Simulation summary

Compound	System	Method	Remark	Shortest cell edge in the pseudocubic setting [Å]	Second-longest pseudocubic lattice parameter [Å]	Longest edge of the pseudocubic cell [Å]
P21/c Hf0.5Zr0.5O2 with 12.5% of the cations replaced by Ga, charge-balanced by O vacancies at 3.12% site concentration	0 GPa, Hf14Zr14Ga4O62 quasirandom supercell, single configuration	r2SCAN+rVV10	not checked against measurements	5.098	5.149	5.288
cation-anion co-doped Hf0.5Zr0.5O2 (Y on 6.25% of metal sites, F on 3.12% of anion sites) in the antipolar orthorhombic Pbca phase	0 GPa, Hf15Zr15Y2O62F2 quasirandom supercell, single configuration	r²SCAN	not checked against measurements	5.044	5.105	5.266